We ran LDA on r2SCAN+rVV10 geometries on a substrate-free ZrO2 film with a thickness of 3 cation layers, cut parallel to the (001) plane of the polar Pca21 crystal (polar axis c, 1×2 cell, with 1 × (O²⁻ added on the positive face and O²⁻ taken off on the negative face) per 53 Å² cell) (remark: not checked against measurements; it may have no barrier to the lower form; rough, as the bare film leaves this phase; only metastable) and found that its surface charge-pair formation energy E_f with respect to the clean film (per pair, negative when favoured) is 2.317 eV.
We ran r2SCAN on r2SCAN+rVV10 geometries on a free-standing (101) film of 8 cation layers cut from polar orthorhombic (Pca21) Hf0.5Zr0.5O2 (polar axis c, Hf and Zr in alternate planes, with 2 H2O taken up on each face per 37 Å² cell) (remark: the same calculation in r2SCAN+rVV10 missed its lab check; includes the effect of the field from its faces' net charge; it may have no barrier to the lower form; only metastable) and found that its adsorption energy per H2O relative to the bare film (negative if favorable) is -1.700 eV.
When a substrate-free HfO2 film with a thickness of 6 cation layers, cut parallel to the (001) plane of the polar Pca21 crystal (polar axis c, with 3 H2O taken up on each face per 26 Å² cell, faces named by its polarization as cut) is calculated with LDA on r2SCAN+rVV10 geometries (remark: the same calculation in r2SCAN+rVV10 missed its lab check; the film left that phase as it relaxed, and what it became depends on the search; rough, as the bare film leaves this phase), the adsorption energy per H2O relative to the bare film (negative if favorable) is -1.573 eV.
When a free-standing (0001) film of 4 cation layers cut from hexagonal (P-3m1) La2O3 (indexed on a 3.9 × 3.9 × 6.1 Å cell, 2×2 cell, with 5 H2O taken up on each face per 53 Å² cell) is calculated with one-shot HSE06 on r2SCAN+rVV10 orbitals and geometries (remark: the same calculation in r2SCAN+rVV10 missed its lab check; the film left that phase as it relaxed, and what it became depends on the search; the phase may yet survive in DFT), the adsorption energy per H2O relative to the bare film (negative if favorable) is -1.094 eV.
We ran one-shot HSE06 on r2SCAN+rVV10 orbitals and geometries on the 3-cation-layer free-standing (0001) slab of hexagonal wurtzite ZnO (P63mc) (2×2 cell, with 1 × (O²⁻ added on the positive face and O²⁻ taken off on the negative face) per 36 Å² cell) (remark: not checked against measurements; rough, as the bare film leaves this phase) and found that its surface charge-pair formation energy E_f with respect to the clean film (per pair, negative when favoured) is 2.558 eV.